Computed values

At the r²SCAN level, Hg2O6PbTe (No. 148) shows a Te 5s electron count per atom (filled states) of 0.7, a centre of gravity of the occupied Te 5s states with respect to the top of the valence band of -10.03 eV, a Te 5p electron count per atom (filled states) of 1.3, a centre of gravity of the occupied Te 5p states with respect to the top of the valence band of -5.70 eV, an O 2p electron count per atom (filled states) of 5.0 and a centre of gravity of the occupied O 2p states with respect to the top of the valence band of -2.93 eV.

At the r²SCAN level, Au2PdSr3 (No. 65) shows a Pd 4d electron count per atom (filled states) of 9.7, a centre of gravity of the occupied Pd 4d states with respect to the Fermi energy of -2.60 eV, an Au 5d electron count per atom (filled states) of 9.9 and a centre of gravity of the occupied Au 5d states with respect to the Fermi energy of -4.69 eV.

At the r²SCAN level, Ba2S6TiV (No. 12) shows a Ba 5p electron count per atom (filled states) of 6.0, a centre of gravity of the occupied Ba 5p states with respect to the top of the valence band of -12.71 eV, a Ti 3d electron count per atom (filled states) of 2.7, a V 3d electron count per atom (filled states) of 3.7, a centre of gravity of the occupied V 3d states with respect to the top of the valence band of -2.72 eV and a S 3p electron count per atom (filled states) of 4.9.

At the r²SCAN level, C2GaSbSc4 (No. 187) shows a Sc 3d electron count per atom (filled states) of 1.7, a Ga 4s electron count per atom (filled states) of 1.4, a centre of gravity of the occupied Ga 4s states with respect to the Fermi energy of -5.41 eV, a Ga 4p electron count per atom (filled states) of 2.3, a centre of gravity of the occupied Ga 4p states with respect to the Fermi energy of -1.48 eV and a C 2p electron count per atom (filled states) of 3.5.

At the r²SCAN level, Si2YZn4 (No. 65) shows an Y 4d electron count per atom (filled states) of 2.5, a centre of gravity of the occupied Y 4d states with respect to the Fermi energy of -3.25 eV, a Zn 3d electron count per atom (filled states) of 10, a centre of gravity of the occupied Zn 3d states with respect to the Fermi energy of -8.27 eV, a Si 3p electron count per atom (filled states) of 3.5 and a centre of gravity of the occupied Si 3p states with respect to the Fermi energy of -4.20 eV.

At the r²SCAN level, Cu2O3Sr (No. 65) shows a Cu 3d electron count per atom (filled states) of 9.2, a centre of gravity of the occupied Cu 3d states with respect to the top of the valence band of -2.62 eV, an O 2p electron count per atom (filled states) of 5.2 and a centre of gravity of the occupied O 2p states with respect to the top of the valence band of -3.29 eV.

According to r²SCAN, CsGdH8N4 (No. 9) has a Cs 5p electron count per atom (filled states) of 6.0, a centre of gravity of the occupied Cs 5p states with respect to the top of the valence band of -7.77 eV, a Gd 5d electron count per atom (filled states) of 1.2, a centre of gravity of the occupied Gd 5d states with respect to the top of the valence band of -2.19 eV, a Gd 4f electron count per atom (filled states) of 7.1 and a centre of gravity of the occupied Gd 4f states with respect to the top of the valence band of -2.66 eV.

According to r²SCAN, Ru5Sc6 (No. 71) has a Sc 3d electron count per atom (filled states) of 1.8, a centre of gravity of the occupied Sc 3d states with respect to the Fermi energy of -1.87 eV, a Ru 4d electron count per atom (filled states) of 7.6 and a centre of gravity of the occupied Ru 4d states with respect to the Fermi energy of -1.82 eV.